Computed values

- monoclinic IGZO (InGaZnO4) (space group P2/m, No. 10), P substitutional on O (PO), Ga and Zn ordered in rows, charge -1, on the O site with 1 Zn at 1.98 Å and 3 In at 2.15 to 2.17 Å, atom: Zn with 4 O at 2.00 to 2.10 Å and 1 P at 2.17 Å, 2.2 Å from the defect: HSE06 ΔSCF on r²SCAN geometries (remark: such values missed their lab check, which had only other elements) Zn 2p BE shift vs. pristine crystal -0.30 eV